DFT results

[mTASK] NaSnSb in P63mc: calculated Eg (direct) = 1.290 eV